First-principles data

With rev-vdW-DF2, we obtain for Mo(C6H6) on Si-terminated tetragonal MoSi2(112) with 9.7 preadsorbed Si atoms/nm² (slab cell with a surface area of 1.24 nm²) (remark: the surface itself rearranges; the layer rearranges into a lower form than its reference; the layer has a lower arrangement that the search missed) a shortest bond from adsorbate Mo to surface Si of 2.45 Å, a shortest bond from adsorbate Mo to surface Mo of 3.41 Å, a longest Mo-C bond length within the adsorbate of 2.39 Å and a longest C-C bond length within the adsorbate of 1.44 Å. With rev-vdW-DF2, we obtain for MoI2(ads) on Mo5Si3(110) with Si termination a shortest bond from adsorbate Mo to surface Si of 2.38 Å, a shortest bond from adsorbate Mo to surface Mo of 2.83 Å, a shortest bond from adsorbate I to surface Mo of 2.81 Å and a Mo-I bond length within the adsorbate of 2.83 Å. With rev-vdW-DF2, we obtain for MoI adsorbed on Mo(110) with an Si precoverage of 14.3 nm⁻² (slab cell with a surface area of 1.12 nm²) (remark: the surface itself rearranges; an adsorbed state may be short-lived) a shortest bond from adsorbate Mo to surface Si of 2.46 Å, a shortest bond from adsorbate Mo to surface Mo of 2.73 Å and a Mo-I bond length within the adsorbate of 2.71 Å. With rev-vdW-DF2, we obtain for MoO2Br adsorbed on Si-terminated Mo3Si(110) a shortest bond from adsorbate Mo to surface Si of 2.46 Å, a shortest bond from adsorbate Mo to surface Mo of 2.66 Å, a shortest bond from adsorbate Br to surface Si of 2.88 Å, a shortest bond from adsorbate Br to surface Mo of 3.11 Å, a shortest bond from adsorbate O to surface Si of 1.72 Å and a shortest bond from adsorbate O to surface Mo of 2.22 Å.